DFT results

γ-orthorhombic B(012) slab | DFT-r2SCAN (remark: perhaps lowered by a distortion) | surface energy 2.45 J/m2
Zr2Ni3Ga5 [Cmc21], (010) surface, no spin | DFT-r2SCAN | surface energy 1.48 J/m2
CaPbTe₂(10-14) slab [R-3m, No. 166] | r²SCAN+rVV10 | surface energy 0.39 J/m2
K₃HP₂O₆F₂(010) slab [Cc, No. 9] | DFT-r2SCAN | surface energy 0.42 J/m2